the aqueous cleavage of the Hf-O bond of HfF3-OSi(OH)3 (a cluster model of a silicate of Hf) by water (+3 explicit H2O, pure H2O, hydrolysis) was studied in PBE0-D3(BJ)/SMD//B3LYP-D4 (remark: this method missed its lab check; the change with temperature is unreliable; rough, as its top isn't a saddle; the metal has fewer neighbors than in many solids, so may react far more easily than its film; the metal may hold too few waters; ωB97M-V's barriers on metals are below measured ones; forms with a further bridge, which can be much lower, were left out), where its log10(k_Eyring/s⁻¹) per bond at 80 °C in pure water equals 4.0 and its log10(k_Eyring/s⁻¹) per bond at 160 °C in pure water equals 5.7.